Calculated properties

Compound; Case; Functional; Remark; Result
a-InGaZnO4 cooled at a rate of 270 × 10¹² K/s; "In atom (bonded to 5 O; 3.56 Å from the defect) at an O vacancy (charge +2; the missing O was bonded to 1 In, 1 Ga and 2 Zn; nearest metals In at 2.2 Å, Ga at 2.4 Å, Zn at 2.4 Å, Zn at 2.5 Å and In at 3.6 Å)"; HSE06 on r2SCAN geometries; "such values missed their lab check, which had only other elements; a learned potential made the glass"; C_Q (e²qQ/h) of ¹¹⁵In 199 MHz
amorphous In-Ga oxide (In:Ga = 3:1); In atom (bonded to 6 O at 2.11 to 2.53 Å), defect-free, quenched sample 4; r2SCAN with semicore states; "such values missed their lab check, which had only other elements; a learned potential made the glass"; C_Q (e²qQ/h) of ¹¹⁵In 268 MHz
non-crystalline In–Ga–Zn oxide with [In]:[Ga]:[Zn] = 5:1:3; In atom (bonded to 6 O at 2.10 to 2.34 Å), defect-free, quenched sample 4; HSE06 on r2SCAN geometries; "such values missed their lab check, which had only other elements; a learned potential made the glass"; C_Q (e²qQ/h) of ¹¹⁵In -161 MHz
non-crystalline In–Ga–Zn oxide with [In]:[Ga]:[Zn] = 4:2:3; In atom (bonded to 6 O at 2.09 to 2.42 Å), defect-free, quenched sample 3; r2SCAN with semicore states; "such values missed their lab check, which had only other elements; a learned potential made the glass"; C_Q (e²qQ/h) of ¹¹⁵In 109 MHz
non-crystalline In–Ga–Zn oxide with [In]:[Ga]:[Zn] = 3:1:2; In atom (bonded to 6 O at 2.13 to 2.35 Å), defect-free, quenched sample 2; LAK on r2SCAN geometries; "such values missed their lab check, which had only other elements; a learned potential made the glass"; C_Q (e²qQ/h) of ¹¹⁵In -142 MHz
In2O3 with an amorphous structure; "In atom (bonded to 6 O; 3.73 Å from the defect) at an O vacancy (charge 0; the missing O was bonded to 4 In; nearest metals In at 1.8 Å, In at 2.0 Å, In at 2.6 Å, In at 3.0 Å and In at 3.7 Å)"; HSE06 on r2SCAN geometries; "such values missed their lab check, which had only other elements; a learned potential made the glass; it may ionize in a larger cell"; C_Q (e²qQ/h) of ¹¹⁵In -183 MHz
amorphous indium-gallium oxide (2:1 In:Ga); "In atom (bonded to 6 O; to 7 O without the defect; 2.67 Å from the defect) at interstitial H (charge +1; as a hydroxyl; nearest metals Ga at 2.3 Å, Ga at 2.5 Å, In at 2.7 Å, In at 3.1 Å and In at 3.3 Å)"; HSE06 on r2SCAN geometries; "such values missed their lab check, which had only other elements; a learned potential made the glass; includes a lasting rearrangement of the glass"; C_Q (e²qQ/h) of ¹¹⁵In -212 MHz
non-crystalline In–Ga–Zn oxide with [In]:[Ga]:[Zn] = 4:1:1; In atom (bonded to 5 O at 2.07 to 2.17 Å), defect-free, quenched sample 4; r²SCAN; "such values missed their lab check, which had only other elements; a learned potential made the glass"; "C_Q (e²qQ/h) of ¹¹⁵In -202 MHz; EFG asymmetry parameter η 0.53"
amorphous indium-zinc oxide (1:1 In:Zn); "In atom (neighbours O at 2.13, 2.16, 2.27 and 2.28 Å; H at 1.79 Å; nearest metal Zn at 3.11 Å; 1.79 Å from the defect) at an O vacancy holding one H (charge +1; as H on metal; the missing O was bonded to 2 In and 1 Zn; nearest metals In at 2.0 Å, Zn at 2.1 Å, In at 2.2 Å, In at 3.1 Å and Zn at 3.7 Å)"; LAK on r2SCAN geometries; "such values missed their lab check, which had only other elements; a learned potential made the glass"; "C_Q (e²qQ/h) of ¹¹⁵In -190 MHz; EFG asymmetry parameter η 0.74"
non-crystalline In–Ga–Zn oxide with [In]:[Ga]:[Zn] = 2:1:1; "In atom (with a share of the trapped electrons; neighbours O at 2.12, 2.25, 2.26 and 2.30 Å; nearest metal Zn at 2.90 Å; 2.6 Å from the defect) at interstitial H (charge -1; as a hydroxyl; nearest metals In at 2.6 Å, Zn at 2.6 Å, In at 2.6 Å, In at 2.6 Å and Zn at 2.7 Å)"; r²SCAN; "such values missed their lab check, which had only other elements; a learned potential made the glass; it may ionize in a larger cell; metals trap two of the electrons, and in HSE06 such forms are almost never as stable as charge +1"; "C_Q (e²qQ/h) of ¹¹⁵In -151 MHz; EFG asymmetry parameter η 0.86"
amorphous indium-zinc oxide (2:1 In:Zn); "In atom (bonded to 6 O; 3.38 Å from the defect) at interstitial H (charge +1; as a hydroxyl; nearest metals In at 2.4 Å, In at 2.7 Å, In at 2.8 Å, In at 2.9 Å and In at 3.3 Å)"; HSE06 on r2SCAN geometries; "such values missed their lab check, which had only other elements; a learned potential made the glass"; C_Q (e²qQ/h) of ¹¹⁵In 339 MHz
amorphous In-Ga-Zn oxide (In:Ga:Zn = 2:2:1); In atom (bonded to 6 O at 2.08 to 2.32 Å), defect-free, quenched sample 4; LAK on r2SCAN geometries; "such values missed their lab check, which had only other elements; a learned potential made the glass"; C_Q (e²qQ/h) of ¹¹⁵In -186 MHz
non-crystalline In–Ga–Zn oxide with [In]:[Ga]:[Zn] = 10:1:1; "In atom (bonded to 5 O; 3.73 Å from the defect) at an O vacancy holding two H (charge +2; as one H on metal and a hydroxyl; the missing O was bonded to 3 In; nearest metals In at 1.8 Å, In at 2.3 Å, In at 2.3 Å, In at 3.2 Å and In at 3.6 Å)"; HSE06 on r2SCAN geometries; "such values missed their lab check, which had only other elements; a learned potential made the glass"; C_Q (e²qQ/h) of ¹¹⁵In 349 MHz
amorphous indium-gallium oxide (1:1 In:Ga); "In atom (bonded to 5 O; 2.67 Å from the defect) at interstitial H (charge -1; as a hydroxyl; nearest metals In at 2.7 Å, In at 2.7 Å, Ga at 2.9 Å, In at 3.0 Å and In at 3.0 Å)"; r²SCAN; "such values missed their lab check, which had only other elements; a learned potential made the glass; metals trap two of the electrons, and in HSE06 such forms are almost never as stable as charge +1"; "C_Q (e²qQ/h) of ¹¹⁵In -189 MHz; EFG asymmetry parameter η 0.76"
non-crystalline In–Ga–Zn oxide with [In]:[Ga]:[Zn] = 5:1:6; "In atom (bonded to 4 O; to 5 O without the defect; 2.72 Å from the defect) at an O vacancy holding one H (charge -1; as H on metal; the missing O was bonded to 1 In, 1 Ga and 1 Zn; nearest metals Ga at 1.8 Å, Zn at 2.1 Å, In at 2.7 Å, In at 3.0 Å and Zn at 3.0 Å)"; LAK on r2SCAN geometries; "such values missed their lab check, which had only other elements; a learned potential made the glass; it may ionize in a larger cell; metals trap two of the electrons, and in HSE06 such forms are almost never as stable as charge +1; includes a lasting rearrangement of the glass"; C_Q (e²qQ/h) of ¹¹⁵In -264 MHz
non-crystalline In–Ga–Zn oxide with [In]:[Ga]:[Zn] = 3:1:1; In atom (bonded to 5 O at 2.07 to 2.51 Å), defect-free, quenched sample 3; HSE06 on r2SCAN geometries; "such values missed their lab check, which had only other elements; a learned potential made the glass"; C_Q (e²qQ/h) of ¹¹⁵In 231 MHz